Computed values

| Formula | Symmetry | Functional | Result |
|---|---|---|---|
| C10H9NO3 | No. 2 | r2SCAN+rVV10 | hole band mass in a direction inclined at 3° to [100] 6.3 m₀; hole effective mass at 21° from the b axis 7.1 m₀; hole mass 18° off the ab-plane normal 13 m₀ |
| Re2O3(PO4)2 | No. 62 | hybrid DFT (HSE06) | calculated Eg (direct) 2.04 eV; calculated Eg^SOC 1.92 eV |
| B2 InTe | - | r2SCAN+rVV10 | plasma frequency ωp 6.34 eV; root-mean-square Fermi velocity 8.63 ×10⁵ m/s; ρλ 11.8 ×10⁻¹⁶ Ω m² |
| V2O3F3 | No. 1 | r2SCAN+U | electron effective mass 4.20 m₀ |
| MgAuZn11 | No. 12 | DFT (r2SCAN) | n(Au 5d) per atom summed over filled states 9.8; band center ε_5d − EF of occupied Au states -5.70 eV; n(Zn 3d) per atom summed over filled states 10; band center ε_3d − EF of occupied Zn states -7.93 eV |
| MoZn5 | No. 65 | DFT (r2SCAN) | mean Bader charge on molybdenum atoms 0.21 e; mean Bader charge on zinc atoms -0.04 e |
| KAgH2 | I-42d | DFT (r2SCAN) | calculated Eg (direct) 3.11 eV |
| Li2IrIn | No. 216 | DFT (r2SCAN) | closest Li–In contact distance 2.71 Å; closest Li–Ir contact distance 2.71 Å; dNN(Li–Li) 2.71 Å |
| CH2N4O | No. 92 | r2SCAN + SOC | r2SCAN+SOC band gap 4.77 eV |
| YGaSe2 | R-3m | r2SCAN + SOC | r2SCAN+SOC band gap 0.61 eV |
| rhombohedral BiAlO3 | - | DFT (r2SCAN) | electron effective mass 0.39 m₀ |
| Ni5O8 | No. 12 | r2SCAN+U | DOS effective mass md* of the conduction band 3.8 m₀; Nc at 300 K 1.9e+20 cm⁻³; energy of the next same-spin conduction band above the lowest conduction band 0.29 eV; valence-band hole effective mass 4.6 m₀; DOS effective mass m*_DOS (holes) 6.2 m₀; valence band effective density of states Nv at 300 K 3.8e+20 cm⁻³ |
| RbAgCoBr4 | P21/m | hybrid DFT (HSE06) | calculated Eg (direct) 3.57 eV |
| Ni3Pt2Cu2 | No. 12 | DFT (r2SCAN) | electric field gradient Vzz at Cu 1.56 ×10²¹ V/m²; ηQ(Cu) 0.48; modulus of the copper nuclear quadrupole coupling e²Qq/h 8.27 MHz; highest nuclear quadrupole resonance frequency of copper 4.29 MHz |
| Ta5CuS | F-43m | DFT (r2SCAN) | mean Bader charge on tantalum atoms 0.53 e; mean Bader charge on copper atoms -1.02 e; mean Bader charge on sulfur atoms -1.63 e |
| Pd2PtBi | No. 51 | DFT (r2SCAN) | dNN(Pt–Pt) 2.86 Å; closest Pd–Bi contact distance 2.87 Å; dNN(Pd–Pd) 2.87 Å; closest Pd–Pt contact distance 2.87 Å; closest Pt–Bi contact distance 2.87 Å |